With DFT (r2SCAN), we obtain for a Ga atom (neighbours O at 1.86, 1.88 and 1.89 Å; nearest metal Ga at 3.05 Å; 1.75 Å from the defect) with the most spin in its sphere at an O vacancy (charge +1; the missing O was bonded to 1 In and 2 Ga; nearest metals Ga at 1.8 Å, Ga at 1.9 Å, In at 2.0 Å, Ga at 3.0 Å and Ga at 3.3 Å) in amorphous indium-gallium oxide (1:2 In:Ga) (remark: not checked against measurements; a learned potential made the glass; this method's Ga and In couplings were 30 to 70% too small in two measured radicals; the isotropic part lacks core polarization; this form is never the stable one in HSE06) a ⁶⁹Ga isotropic hyperfine coupling constant of 1899 MHz, a smallest-magnitude principal value of the ⁶⁹Ga hyperfine tensor of 1844 MHz, a gallium-69 principal hyperfine parameter A of intermediate magnitude of 1846 MHz and a ⁶⁹Ga hyperfine principal value (largest in magnitude) of 2006 MHz.
With harmonic transition-state theory on optB88-vdW//rev-vdW-DF2, we obtain for the reaction SiCl3OH* → SiCl3* + OH* on Ru/Si-terminated CsCl-type RuSi(110) (remark: the same calculation in rev-vdW-DF2 missed its lab check on barriers; DFT didn't follow the whole path) a log10 of the forward rate coefficient in s⁻¹ at 200 °C of 4.3, a log10 of the forward rate coefficient in s⁻¹ at 300 °C of 5.8, a log10 of the forward rate coefficient in s⁻¹ at 400 °C of 6.8, a log10 k_b (s⁻¹ per site, unit coverages) at 300 °C of 0.9 and a log10 of the reactive sticking coefficient at 300 °C of -6.5.
With DFT-LDA, we obtain for an anatase TiO₂ supercell of 8 formula units with 1 Lu and 1 Ta substituting for Ti (minimum-energy configuration among those examined, no residual stress, sp. gr. P4̄, anatase parent-cell axes (a ≤ b)) (remark: the same calculation in PBEsol on the r2SCAN+rVV10 structure missed its lab check) an a-axis high-frequency permittivity ε_∞ of 6.27, an ε_∞ along b of 6.27 and an optical dielectric constant along the c axis of 5.61.
With harmonic transition-state theory on r2SCAN+rVV10//rev-vdW-DF2, we obtain for the surface step CH₂NC* + O* → CHNC* + OH* on the (0001) face of ruthenium (remark: the same calculation in rev-vdW-DF2 missed its lab check on barriers) a log10 k_fwd (s⁻¹ per site, unit coverages) at 200 °C of -3.5, a log10 k_fwd (s⁻¹ per site, unit coverages) at 300 °C of -0.7, a log10 k_fwd (s⁻¹ per site, unit coverages) at 400 °C of 1.3 and a log10 k_b (s⁻¹ per site, unit coverages) at 300 °C of 3.6.
Calculations on lanthanum-doped GaN, hexagonal BN-like polymorph with planarity enforced, 8.33% cation-site doping (wz (0001) in-plane lattice, ε_∥ = -3%, 1 SQS, Ga₄₄La₄N₄₈) with r2SCAN+rVV10 (remark: not checked against measurements) yield a film energy relative to the wurtzite-type film of 558.2 meV per formula unit.
Calculations on Si-site Cr (CrSi) in zinc-blende SiGe (F4̄3m, #216) (alloy with ordered site occupancies, energetically preferred defect structure taken separately for each charge) with DFT (r2SCAN) (remark: not checked against measurements) yield a diagonal component of the isotropic elastic dipole tensor, P_11 = P_22 = P_33 (charge state 0, positive for lattice expansion) of 2.1 eV.
Calculations on an isolated pair of neutral Pd and Au atoms (lowest electronic state found, spin-unrestricted) with scalar-relativistic r2SCAN yield a ⟨S²⟩(R = 1.5 Å) of 0.78, a ⟨S²⟩(R = 1.6 Å) of 0.76, a ⟨S²⟩(R = 1.8 Å) of 0.75, a ⟨S²⟩(R = 2 Å) of 0.75, a ⟨S²⟩(R = 2.2 Å) of 0.75 and a ⟨S²⟩(R = 2.4 Å) of 0.76.
Calculations on an ordered monolayer of the carboxylic acid C7H6O2 (R-COOH → RCOO* + ½ H2, R = phenyl) on bare Mo(110) (4.77 molecules per nm², 2 per cell) with rev-vdW-DF2 (remark: this kind of calculation missed its lab check; a carboxylate has bent over, and binds through its carbon too) yield a monolayer height, measured from the uncoated surface's highest atom to the molecules' highest atom with H omitted of 6.5 angstrom.
Calculations on the gas-phase ion-pair formation e⁻ + GeMe3(NCO) → GeMe2(NCO)⁺ + CH3⁻ + e⁻ with PBE0-D3(BJ)//ωB97X-D3(BJ) (remark: not checked against measurements) yield an E_th (thermochemical, 0 K) of 10.21 eV.
Calculations on gaseous BH3(OH2)⁺ (doublet, cation of: aquatrihydridoboron) with ωB97X-D3(BJ) yield a highest Hirshfeld spin population on one terminal hydrogen atom bound to the central boron of 0.25 and a Hirshfeld spin population on the aqua ligand of 0.08.
Calculations on the aqueous conversion of [SnF2(H2O)4]²⁺ (octahedral, singlet) to [SnF2(H2O)5]²⁺ (pentagonal bipyramidal, singlet) (stoichiometry completed with H₂O(l)) with r2SCAN-D4/SMD//B3LYP-D4 with no outer waters (remark: not checked against measurements) yield a ΔG° at 25 °C of 6.6 kJ/mol.
Calculations on gaseous Ta(CF3)Cl4 (name: tetrachloro(trifluoromethyl)tantalum) with PBE0-D3(BJ)//ωB97X-D3(BJ) (remark: not checked against measurements) yield a VIE of 10.75 eV, an adiabatic IP of 8.93 eV, an electron affinity at the fixed neutral geometry of 2.25 eV, an adiabatic EA of 2.66 eV and a VDE of the anion of 3.15 eV.
Calculations on Ga-site Pt (PtGa) in IGZO (R3m, #160) (growth conditions chosen to minimise the dopant's formation energy, chemical potentials of 0 eV (Pt) and -3.53 eV (Ga) referenced to the elements) with r2SCAN with HSE06 band edges (remark: not checked against measurements) yield a ΔE_f(q = +1) with the Fermi energy at the VBM of 1.03 eV, a ΔE_f(q = 0) with the Fermi energy at the VBM of 2.17 eV, a ΔE_f(q = -1) with the Fermi energy at the VBM of 4.31 eV and an energy of defect formation with the Fermi level at the gap centre of 2.17 eV.
With DFT (r2SCAN), we obtain for an O atom (bonded to 1 In and 2 Ga; 3.67 Å from the defect) at an O vacancy (charge 0; the missing O was bonded to 1 In, 1 Ga and 1 Zn; nearest metals Ga at 1.4 Å, Zn at 2.0 Å, In at 2.0 Å, In at 3.3 Å and Zn at 3.4 Å) in amorphous InGaZnO_x (In/Ga/Zn molar ratio 2/3/1) (remark: such values missed their lab check; a learned potential made the glass; the sign means little, as η is near 1) a ¹⁷O quadrupole coupling C_Q (eQV_zz/h) of -4.66 MHz and a η_Q of 0.96.
Calculations on the reaction Si-N + H2 → Si-H + H-N of one molecule with one Si-N bond in hydrogenated amorphous silicon carbonitride (SiCN:H) with 39% H (modelled as Si36N22C28H54) (at one 1.73 Å bond picked as typical, with the attacked Si bonded to 2 N and 2 C, and the leaving N to 1 H and 2 Si at angles of 121° and 123° to the bond) with PBE0-D3(BJ) on r2SCAN+rVV10 geometries (remark: not checked against measurements; the glass is a bond-switching model) yield a ΔE(free molecule + empty glass → pre-reaction complex) of -0.08 eV.
Calculations on wz-GaN with V_N at the 180° DW on (213̄0) (kinked IDB*, kink spacing 2½ cells, migrating by kink motion, charge state +3, one defect per 87 Å² of wall) with HSE06 on r2SCAN+rVV10 geometries (remark: not checked against measurements) yield a clean-wall barrier for an equal wall area of 1.137 eV.